PBE0-D3(BJ) run on gaseous SeMe(OMe) finished: dipole moment = 1.83 D, HOMO energy = -6.27 eV, calculated HOMO-LUMO gap = 5.52 eV, zero-point energy = 207.3 kJ/mol, standard entropy at 298 K = 337 J/(mol K), harmonic wavenumber of the strongest infrared band = 1077 cm-1
ωB97M-V without VV10//ωB97X-D3(BJ) run on gaseous ZnBr2, name: zinc dibromide finished: dipole moment = 0.00 D